First-principles data

| crystal | symmetry | system | theory | remark | result |
|---|---|---|---|---|---|
| Ge₄SSe₂Te | Pm | ultrathin sheet, 2 layers | LDA | doubtful | VBM depth below vacuum 4.9 eV |
| SrPdP | P2₁3 | (001) facet, 12.7 Å film | PBEsol | - | work function φ 3.6 eV |
| Sc₄NiCu₂Ga | R3̄m | (112̄0) facet, 11.4 Å film | r2SCAN+rVV10 | - | work function φ 3.7 eV |
| Rh₃In | I4/mmm | (100) facet, 7.9 Å film | LDA | doubtful: it includes the strain energy of another functional's geometry | surface formation energy 2.3 J/m^2 |
| TaNb₂WSe₈ | Imm2 | - | r2SCAN | doubtful: the cell's symmetry or starting geometry may have kept it from a lower structure | density of states N(E) averaged over approximately EF ± 0.4 eV 0.566 states/eV per atom |
| Cd₃Hg₂SeTe₄ | Imm2 | (100) facet, 6.8 Å film | vdW-DF3-opt2 | - | conduction band minimum below the vacuum level 4.4 eV |
| Sr₄Mg₃Al | P4/mmm | Sr(Mg)× center (8-fold site), 32-atom cell | HSEsol | - | density of states N(E) averaged over approximately EF ± 0.4 eV 0.674 states/eV per atom |
| PtIn₂ | Fm3̄m | Pb(Pt) center, 1 in 8 | HSE06 | - | density of states N(E) averaged over approximately EF ± 0.4 eV 0.301 states/eV per atom |
| 4Ha-tantalum(IV) selenide | - | Re(Ta) center (site 3 of 3), 1 in 12 | r2SCAN+D3(BJ) | - | density of states N(E) averaged over approximately EF ± 0.4 eV 0.584 states/eV per atom |
| NbRhAs₂ | Pnma | (001) facet, 12.7 Å film | r2SCAN+SOC | - | work function φ 4.6 eV |
| GaAl2B3N6 | Pm | neutral Ga-on-Al antisite (site 2 of 2), 24-atom cell | HSE06 | - | mean outward displacement of first-shell atoms from the defect site 0.040 Å; maximum change in position of a host atom 0.046 Å |
| RbNaS | P4/nmm | (100) facet, 7.0 Å film | HSE06 | - | theoretical min. direct gap 2.582 eV |
| NbCoGe | Pnma | - | PBEsol | - | density of states N(E) averaged over approximately EF ± 0.4 eV 0.607 states/eV per atom |
| BaPdP | P6̄m2 | Baᵢ× center, 24-atom cell, from the pure elements | SevenNet-l3i5 (machine-learned potential) | - | E_f 2.7 eV |
| Na2BeGeAs2 | P3m1 | neutral Ge-on-As antisite (next to 3 Ge), 54-atom cell, from the pure elements | r2SCAN | - | E_f 1.4 eV |
| Ta4NbN5 | Cm | V substituting for Ta (site 3 of 4), 1 in 12 | r2SCAN-L | doubtful: it includes the strain energy of another functional's geometry | energy of substitution 0.2 eV |
| Sn (elemental tin) | - | (110)-oriented film, about 8 Å thick, with Bi for the outermost Sn | rMS-RPBEl | - | theoretical band-gap energy 0.0 eV |
| Ba₄SrSn₃O₁₂ | Im3̄m | Sr(Ba)× center, 40-atom cell, from the pure elements | PET-OMat-S (machine-learned potential) | - | E_f 0.3 eV |
| NaGe₆ | Cmcm | - | r2SCAN | - | formation energy 0.0 eV atom⁻¹ |
| ZrIn₂Ga | I4/mmm | - | PET-OMAD-S (machine-learned potential) | - | volume 20 A^3/atom |
| KAg2 | P63/mmc | (10-10) surface, 5.0 Å film | r2SCAN+D3(BJ)-ATM | doubtful | density of states N(E) averaged over approximately EF ± 0.2 eV 0.310 states/eV per atom |
| Mg₂LaPt₂ | P2/m | Ca(Mg) center, 1 in 12 | HSE06 | doubtful: it includes the strain energy of another functional's geometry | energy of substitution 0.8 eV |
| LiInSi₂O₆ clinopyroxene | - | (001) facet, 10.1 Å film | r2SCAN+D4 | - | VBM depth below vacuum 6.2 eV |
| Sr2Ag2PBi | P3m1 | (11-20) surface, 9.3 Å film | N12 | doubtful: it includes the strain energy of another functional's geometry | surface formation energy 0.4 J/m^2 |
| Ti₅Nb₂C₆N | P1 | V(Ti)× center (site 5 of 5), 28-atom cell | PBEsol | - | density of states N(E) averaged over approximately EF ± 0.4 eV 0.258 states/eV per atom |
| Sr3TaNbO8 | R3m | - | PBEsol | doubtful: two programs disagree under PBEsol | extinction coefficient at 193 nm 1.077 |
| Ti2VO6 | Pnnm | (010) surface, 9.9 Å film | r2SCAN | - | VBM depth below vacuum 5.8 eV |
| ScPt3Al2 | P63/mmc | (10-10) surface, 7.4 Å film | HSE06 | doubtful: it includes the strain energy of another functional's geometry | surface formation energy 2.1 J/m^2 |
| Ba₅Bi₂O₂ | P4/mmm | V(Bi)× center (8-fold site), 36-atom cell | r2SCAN+rVV10 | doubtful: the moment doesn't fit the electron count, so bands are partly filled on this k-mesh | total spin moment per cell 0.750 μB; highest spin magnetic moment among all atomic sites 0.016 μB |
| Ti3Ir2NiGa3 | P-62m | (10-10) surface, 6.1 Å film | r2SCAN | - | density of states N(E) averaged over approximately EF ± 0.2 eV 0.999 states/eV per atom |
| Pt₆Al₅In₃Si | R3 | - | HSE06 | - | volume 17 A^3/atom |
| BaH₄O₂Br₂ | C2/c | (001) facet, 7.6 Å film | PBEsol | - | theoretical min. direct gap 4.520 eV |